Calculated properties

1. tetragonal barium peroxide: LDA calculated smallest direct gap 2.001 eV
2. (100) Mg₂AgAlS₄ surface in I-42m, 5.7 Å thin film: PBEsol+D3(BJ) calculated smallest direct gap 1.718 eV